Computed values

crystal; symmetry; functional; result; experimental value
Co₂S₃; R-3c, No. 167; r2SCAN+rVV10; "mass density 5.14 g cm⁻³; energy above the lowest-energy combination of other phases 15 meV per atom; cohesion energy 4.37 eV/atom"; Co2S3 (phase not stated): density = 4.8 g/cm³ (cubic crystals)
ordered K₀.₅Li₀.₅MnSi₂O₆; C2/m, No. 12; r2SCAN+U; "mass density 3.24 g cm⁻³; energy above the lowest-energy combination of other phases -17 meV per atom"; density = 3.26 g/cm³ (norrishite, printed as specific gravity)